Calculated properties

Task: estimate the DFT (r2SCAN) result for rhombohedral Sc₄RhZn₂Al (R3̄m).
Answer: n(Al 3p) per atom summed over filled states 2.9 and centroid of the occupied Al 3p PDOS (E_F = 0) -2.32 eV